Computed values

When Ta at the coincidence interface of Ru(0001) with two sheets of graphene (one solute atom per 0.82 nm², matched at 13:16 surface cells, rotated by 13.9°, graphene strained by -1% and -1%) is calculated with r2SCAN+rVV10 (remark: not checked against measurements; an idealized interface, with no sites tried inside the graphene), the free-surface segregation energy from a substitutional site in bulk Ru (negative if bound) (solute on the graphene fracture surface) is 7.33 eV.
When Zr at a Σ = 13 (31-40)[0001] symmetric tilt GB in hexagonal close-packed Ru (1 solute atom per 0.83 nm²) is calculated with DFT-r2SCAN (remark: not checked against measurements; the host has moments that may be an artifact), the surface binding energy of the solute relative to a substitutional site in bulk Ru, negative for binding, for the site inherited from the cleaved boundary is -1.68 eV.
When the Ru(0001)/β-Si3N4(0001) CSL heterointerface containing Cu (one impurity atom per 1.58 nm², near-coincidence match of 25:3 surface cells, in-plane rotation 30°, misfit accommodated by straining Si3N4 2.6% and 2.6%) is calculated with DFT-r2SCAN (remark: not checked against measurements; an idealized interface, with no sites tried inside the Si3N4; the fracture surfaces are metastable; includes a transfer of charge that parted faces wouldn't have), the free-surface segregation energy, solute on the Si3N4 fracture surface, referenced to a substitutional site in bulk ruthenium (negative if bound) is -0.45 eV.
We ran DFT-r2SCAN on Ag-segregated Ru(0001)/3C-SiC(111) coincidence interface, Si-terminated (one impurity atom per 0.76 nm², near-coincidence match of 4:3 surface cells, in-plane rotation 30°, misfit accommodated by straining SiC 1.4% and 1.4%) (remark: not checked against measurements; an idealized interface, with no sites tried inside the SiC; includes a transfer of charge that parted faces wouldn't have) and found that its free-surface segregation energy, solute on the SiC fracture surface, referenced to a substitutional site in bulk ruthenium (negative if bound) is -1.87 eV.
When In at the coincidence interface of Ru(0001) with bcc Ta(110) (one solute atom per 0.76 nm², matched at 6:5 surface cells, rotated by 19.5°, Ta strained by 0.2% and -1.8%) is calculated with DFT-r2SCAN (remark: not checked against measurements; an idealized interface, with no sites tried inside the Ta; the conductor would break within itself first), the fracture-surface segregation energy of a solute in Ru, from a bulk substitutional site to the Ru fracture surface, negative if bound is -2.48 eV.